With r²SCAN+U, we obtain for NpSc2CuO8 (C2/m) (remark: Its Cu is formally divalent, but has no moment here. Opposed spins weren't tried, and may lie lower and have a far wider gap, so this state and its values may be false) a per-atom electron population of the occupied Cu(3d) states of 9.0, a centre of gravity of the occupied Cu 3d states with respect to the top of the valence band of -4.06 eV, a per-atom electron population of the occupied Sc(3d) states of 1.1, a centre of gravity of the occupied Sc 3d states with respect to the top of the valence band of -2.71 eV, a per-atom electron population of the occupied Np(6d) states of 1.7 and a centre of gravity of the occupied Np 6d states with respect to the top of the valence band of -4.15 eV. With r²SCAN, we obtain for CuPd2As (Fm-3m) a wavelength of the reflectance dip of 650 nm and a reflectivity at the dip wavelength of 37 %. With r²SCAN, we obtain for Ca2La2Pt3 (R-3m) an atomic volume of 25.8 A^3/atom. With r²SCAN, we obtain for Al3ZnPt4Sr2 (P-4m2) a shortest Pt–Al bond length of 2.52 Å, a shortest Pt–Zn bond length of 2.57 Å and a shortest Sr–Pt bond length of 3.34 Å. Calculations on SiB3 (Imma) with r²SCAN yield an incompressibility of 163 GPa. Calculations on Ga9Ru5Y2 (I4/mmm) with r²SCAN yield a mean Bader atomic volume of yttrium of 14.6 Å^3, a mean Bader atomic volume of ruthenium of 18.5 Å^3 and a mean Bader atomic volume of gallium of 14.4 Å^3. Calculations on LaBaAs2S6 (P2_1/c) with r²SCAN+rVV10 yield a mean Bader effective charge Q_B of Ba of 1.50 e, a mean Bader effective charge Q_B of La of 1.92 e, a mean Bader effective charge Q_B of As of 0.90 e and a mean Bader effective charge Q_B of S of -0.87 e. With r²SCAN, we obtain for NaAgBe2F6 (C2/c) a mean Bader effective charge Q_B of Na of 0.91 e, a mean Bader effective charge Q_B of Ag of 0.81 e, a mean Bader effective charge Q_B of Be of 1.79 e and a mean Bader effective charge Q_B of F of -0.88 e. With r²SCAN, we obtain for AlNbHf2 (P4/mmm) an unscreened Drude plasma energy of 3.77 eV, a smallest eigenvalue of the unscreened plasma frequency tensor of 3.35 eV, a lowest plasmon excitation energy of 17.17 eV, a quasi-static Q_LSPR (−ε_1/ε_2) at 633 nm of 0.02, a solar absorptance at zero transmittance of 41 % and a luminous transmittance T_lum for a 10 nm thin film of 21 %. Calculations on V (Pmma) with r²SCAN yield a N_3d(E_F) of V in states/(eV·V atom) of 1.07. Calculations on SnMnCu2Te2Se2 (C2) with r²SCAN+rVV10 yield a second-order elastic constant C44 of 28.9 GPa, a second-order elastic constant C55 of 18.6 GPa, a second-order elastic constant C66 of 27.7 GPa, a second-order elastic constant C15 of -6.0 GPa, a second-order elastic constant C25 of 0.4 GPa and a second-order elastic constant C35 of 8.3 GPa. Calculations on CeNiIn (P-62m) with r²SCAN yield a per-atom electron population of the occupied Ce(5d) states of 2.4, a barycentre of the filled part of the Ce 5d band referenced to the Fermi energy of -2.13 eV, a per-atom electron population of the occupied Ce(4f) states of 1.1, a barycentre of the filled part of the Ce 4f band referenced to the Fermi energy of -0.40 eV, a per-atom electron population of the occupied Ni(3d) states of 8.9 and a barycentre of the filled part of the Ni 3d band referenced to the Fermi energy of -1.77 eV. Calculations on KAl2Br7 (P21/c) with r²SCAN+rVV10 yield a second-order elastic constant C46 of -0.9 GPa. Calculations on In5Y4Ba (P4/mmm) with r²SCAN yield a N(E_F) of 0.58 per eV per atom. With r²SCAN+U, we obtain for MgGa2V3O8 (C2/m) a magnetic moment per atom of 0.00 μB/atom. Calculations on TiCr2Te6 (C2/m) with r²SCAN+rVV10 yield a calculated E_gap of 0.00 eV. Calculations on CoNi3As2 (Ibam) with r²SCAN yield a N_3d(E_F) of Co in states/(eV·Co atom) of 0.75, a N_3d(E_F) of Ni in states/(eV·Ni atom) of 0.54, a N_4s(E_F) of As in states/(eV·As atom) of 0.034 and a N_4p(E_F) of As in states/(eV·As atom) of 0.32. With r²SCAN, we obtain for BaNiIO6 (P312) a shortest I–O bond length of 1.89 Å, a shortest Ni–O bond length of 1.96 Å and a shortest Ba–O bond length of 2.68 Å. Calculations on CrWTi (I4mm) with r²SCAN yield an Im ε_inter at ħω = 0.5 eV of 41, an Im ε_inter at ħω = 0.75 eV of 33, an Im ε_inter at ħω = 1 eV of 26, an Im ε_inter at ħω = 1.25 eV of 25, an Im ε_inter at ħω = 1.5 eV of 35 and an Im ε_inter at ħω = 2 eV of 31. Calculations on C8H6BrNS2 (P2_1) with r²SCAN+rVV10 yield an E_form of 0.03 eV atom⁻¹. With r²SCAN, we obtain for NiCoBaGe2 (I-4m2) an incompressibility of 60 GPa. Calculations on Sr3GeO5 (I4/mcm) with r²SCAN yield a conduction-band effective mass of 0.42 m0. With r²SCAN, we obtain for Cu6Pt5Ni (Immm) a magnetic moment per atom of 0.09 μB/atom. Calculations on CrNiPt3 (Cmcm) with r²SCAN (remark: metallic, and in good metals electrons carry most of the heat) yield a bulk-to-shear modulus ratio of 2.18, a longitudinal elastic wave velocity (v_l) of 4.68 km/s, a shear wave velocity of 2.50 km/s, an average speed of sound of 2.79 km/s, a θ_Debye of 344 K and a glass limit of κ_lat of 0.93 W/(m K).